{"formula": "eulytine-type Bi₄Ge₃O₁₂", "xc": "DFT (r2SCAN)", "Bader volume averaged over Bi sites [Å^3]": 20.1, "Bader volume averaged over Ge sites [Å^3]": 8.0, "Bader volume averaged over O sites [Å^3]": 15.6}
{"formula": "K₂ZrV₂O₈", "sg": "P-3", "xc": "DFT (r2SCAN)", "Bader volume averaged over K sites [Å^3]": 20.9, "Bader volume averaged over Zr sites [Å^3]": 10.2, "Bader volume averaged over V sites [Å^3]": 7.5, "Bader volume averaged over O sites [Å^3]": 17.9}
{"formula": "C₁₄H₁₁Br₂Cu₂N₅", "sg": "P-1", "xc": "r2SCAN+rVV10", "Bader volume averaged over Cu sites [Å^3]": 14.1, "Bader volume averaged over C sites [Å^3]": 9.5, "Bader volume averaged over N sites [Å^3]": 13.8, "Bader volume averaged over H sites [Å^3]": 5.6, "Bader volume averaged over Br sites [Å^3]": 34.9}
{"formula": "CaSiAs₂", "sg": "I-42d", "xc": "DFT (r2SCAN)", "Bader volume averaged over Ca sites [Å^3]": 15.4, "Bader volume averaged over Si sites [Å^3]": 12.3, "Bader volume averaged over As sites [Å^3]": 34.5}
{"formula": "C₇H₁₃NO₂", "sg": "P-1", "xc": "r2SCAN+rVV10", "Bader volume averaged over C sites [Å^3]": 7.3, "Bader volume averaged over H sites [Å^3]": 5.5, "Bader volume averaged over O sites [Å^3]": 16.8, "Bader volume averaged over N sites [Å^3]": 12.6}
{"formula": "K₃ScPu₂S₆", "sg": "C2/m", "xc": "r2SCAN+rVV10", "Bader volume averaged over K sites [Å^3]": 20.7, "Bader volume averaged over Sc sites [Å^3]": 10.6, "Bader volume averaged over Pu sites [Å^3]": 20.6, "Bader volume averaged over S sites [Å^3]": 31.9}
{"formula": "Zr₆IrZn₅", "sg": "Cmmm", "xc": "DFT (r2SCAN)", "Bader volume averaged over Zr sites [Å^3]": 15.9, "Bader volume averaged over Ir sites [Å^3]": 27.2, "Bader volume averaged over Zn sites [Å^3]": 19.3}
{"formula": "TlHgInI₂", "sg": "P2₁/m", "xc": "r2SCAN+rVV10", "Bader volume averaged over Tl sites [Å^3]": 29.0, "Bader volume averaged over Hg sites [Å^3]": 32.0, "Bader volume averaged over In sites [Å^3]": 27.7, "Bader volume averaged over I sites [Å^3]": 43.7}